Computed values

* SrCu2GeSe4 (space group #40), (211) surface: r²SCAN (remark: may be polar) surface formation energy 0.50 J/m^2
* Ca24Mg7PdO32 (space group C2/m), (021) surface: r²SCAN surface formation energy 1.41 J/m^2
* (COS)(CO2)7 (space group #4), (013) surface: r2SCAN+rVV10 surface formation energy 0.13 J/m^2
* SrZr(BO3)2 (space group #148), (0001) surface: r²SCAN surface formation energy 0.87 J/m^2
* K3Zn3As2P (space group #63), (112) surface: r²SCAN surface formation energy 0.49 J/m^2
* TiGe2Si9N16 (space group Pm), (30-1) surface: r²SCAN (remark: may be polar) surface formation energy 2.18 J/m^2
* Ta29AsN50 (space group #38), (031) surface: r²SCAN surface formation energy 1.53 J/m^2
* Sm4RhSn4 (space group #12), (001) surface: r²SCAN surface formation energy 0.92 J/m^2